When Ni substituting for Mo in β-MoB2 in R-3m (1 in 8) is calculated with DFT-HSE06, the substitution energy is 2.31 eV.

We ran DFT-HSE06 on Ta substituting for Nb (site 3 of 5) in Nb14VSn in P4/mmm (1 in 28) (remark: doubtful: it includes the strain energy of another functional's geometry) and found that its substitution energy is 0.06 eV.

We ran DFT-PBEsol on the point defect As_S (site 1 of 2) in trigonal SnHgS2 in No. 156 (1 in 18) and found that its substitution energy is 1.37 eV.

When Nb substituting for V (site 2 of 3) in Ba5V5O14 in P-3m1 (1 in 5) is calculated with DFT-r2SCAN (remark: doubtful: the run may have ended in a false, metastable or unconverged electronic or spin state), the substitution energy is 0.52 eV.

When the point defect Zr_Mn in CrB-type manganese monoboride (1 in 12) is calculated with DFT-PBEsol, the substitution energy is 1.05 eV.

When the point defect Pb_Si (site 3 of 5) in monoclinic Sn3Ge4Si5 in No. 6 (1 in 10) is calculated with DFT-PBEsol, the substitution energy is 0.76 eV.

When the point defect In_Au in monoclinic YbAu4 in No. 12 (1 in 24) is calculated with DFT-r2SCAN, the substitution energy is -0.07 eV.

When W substituting for Zr in HfZrAl4 in F-43m (1 in 4) is calculated with DFT (LDA) (remark: doubtful: it includes the strain energy of another functional's geometry), the substitution energy is 2.17 eV.

We ran PET-OMat-S+D3(BJ) (machine-learned potential) on Si substituting for B (next to 4 N) in B5N3P2 in Imm2 (1 in 35) and found that its substitution energy is 0.67 eV.

When the point defect Zr_La in monoclinic LaPbO2Cl in No. 11 (1 in 6) is calculated with DFT-r2SCAN, the substitution energy is 2.30 eV.

When the point defect Ge_Bi (site 2 of 2) in trigonal CuBi4Te7 in No. 164 (1 in 12) is calculated with rVV10, the substitution energy is 0.47 eV.

We ran GAM on the point defect Ag_Zn in rhombohedral ZnMn3O7 in No. 148 (1 in 4) (remark: not the ground state; doubtful: it includes the strain energy of another functional's geometry) and found that its substitution energy is 3.21 eV.

When the point defect Hg_Cd in tetragonal K2NaCdF6 in No. 87 (1 in 4) is calculated with r2SCAN+SOC, the substitution energy is 1.77 eV.

When the point defect Pd_Ru (site 1 of 2) in tetragonal Hf5Ru3 in No. 123 (1 in 12) is calculated with DFT-PBEsol, the substitution energy is -0.02 eV.

When the point defect Ag_Au (next to 12 Au) in cubic RhAu7 in No. 225 (1 in 28) is calculated with r2SCAN+D3(BJ)-ATM+SOC, the substitution energy is -0.31 eV.

When the point defect Ag_Rh in tetragonal RhSn2 in No. 140 (1 in 8) is calculated with r2SCAN+SOC (remark: doubtful), the substitution energy is 1.62 eV.

We ran DFT-r2SCAN on the point defect Ga_Al in rhombohedral CaScAu4Al2 in No. 166 (1 in 8) and found that its substitution energy is 0.25 eV.

We ran r2SCAN+rVV10 on the point defect Ti_Ni in Cu3Au-type MnNi3 (1 in 24) (remark: doubtful) and found that its substitution energy is -0.40 eV.

When the point defect In_Zn in trigonal ordered Mg0.5Zn0.5O in No. 156 (1 in 9) is calculated with DFT (LDA) (remark: doubtful: it includes the strain energy of another functional's geometry), the substitution energy is 1.13 eV.

We ran SevenNet-l3i5 (machine-learned potential) on the point defect Be_Mg in orthorhombic Mg2CdS2Se in No. 36 (1 in 12) and found that its substitution energy is 1.10 eV.

When the point defect S_Br in rhombohedral RhTe6Br3 in No. 167 (1 in 12) is calculated with r2SCAN+D3(BJ), the substitution energy is 1.58 eV.

When the point defect Ba_Sr in cubic ordered Sr0.125Ca0.875 in No. 225 (1 in 4) is calculated with DFT-HSE06, the substitution energy is 0.14 eV.

When the point defect Sn_In (site 2 of 2) in orthorhombic cadmium indium selenide (CdIn2Se4) in No. 42 (1 in 8) is calculated with rVV10 (remark: doubtful: it includes the strain energy of another functional's geometry), the substitution energy is 0.84 eV.

We ran MACE-MPA-0 (machine-learned potential) on the point defect Hf_Zn in cubic spinel zinc gallate (1 in 8) and found that its substitution energy is -3.47 eV.

We ran DFT (LDA) on Zn substituting for Si in NpPd2Si2 in I4/mmm (1 in 10) (remark: not the ground state; doubtful: it includes the strain energy of another functional's geometry) and found that its substitution energy is 1.25 eV.

We ran r2SCAN+SOC on the point defect P_Sb in rhombohedral LaZnSbS in No. 166 (1 in 8) and found that its substitution energy is -0.02 eV.

We ran DFT-HSE06 on In substituting for Ge in Ru4GeSi3 in P4/mmm (1 in 4) (remark: doubtful) and found that its substitution energy is 1.08 eV.

We ran r2SCAN+SOC on the point defect Se_S in orthorhombic LiCNS in No. 62 (1 in 16) (remark: doubtful: it includes the strain energy of another functional's geometry) and found that its substitution energy is 0.60 eV.

When the point defect Ge_P (next to 3 Nb and 3 Ta) in monoclinic Ta2Nb4As3P3 in No. 5 (1 in 9) is calculated with r2SCAN+D3(BJ)-ATM, the substitution energy is 1.81 eV.

We ran optB88-vdW on the point defect Ag_Au in L10 AuCu (1 in 16) (remark: doubtful: it includes the strain energy of another functional's geometry) and found that its substitution energy is 0.26 eV.

When Co substituting for Cu in LaNi3Cu2 in P6/mmm (1 in 12) is calculated with SCAN+rVV10 (remark: doubtful: it includes the strain energy of another functional's geometry), the substitution energy is 0.40 eV.

We ran rev-vdW-DF2 on Mg substituting for V in V2Cl3Br3 in P-62m (1 in 6) and found that its substitution energy is -1.06 eV.